Simulation summary

tetragonal O6 Pb1 Sr1 Ti2 (No. 123) (external pressure of 6 GPa) was studied in DFT (r2SCAN), where its calculated band gap Eg equals 2.38 eV. As measured, Pb0.5Sr0.5TiO3 (alloy) has an optical gap of 3.55 eV (film).

orthorhombic Fe1 Hf2 Ir3 (No. 65) was studied in DFT (r2SCAN), where its E_form equals -0.78 eV/atom.

CuAgAl2S3Te (Cm) was studied in hybrid DFT (HSE06), where its V/N equals 21.8 Å3/atom.

Within hybrid DFT (HSE06), hexagonal Ba1 Cu2 Pt3 (No. 191) (remark: without LO-TO splitting) is found to have a highest phonon wavenumber at q = 0 (without LO–TO splitting) of 238 cm⁻¹.

tetragonal Ba1 Fe1 La1 O6 Ta1 (No. 82) (-1.6% strain applied along the [100] axis) was studied in PET-OMat-S (machine-learned potential), where its V/N equals 13.6 Å3/atom.

Si (Ia-3) was studied in DFT-LDA, where its lowest zone-center optical phonon frequency (negative if imaginary) equals 151.4 cm⁻¹.

Within DFT-LDA, cubic Ag1 Pd1 (No. 227) is found to have a DOS near EF (about ±0.2 eV) of 0.583 states/eV per atom.

Within r²SCAN+D3(BJ), monoclinic S2 Sb1 (No. 12) (ε_biax = +3% in the (001) plane) is found to have a longest S–neighbour distance in the first coordination sphere of 2.772 Å and an εzz (z normal to the (001) plane) of -3.469 %.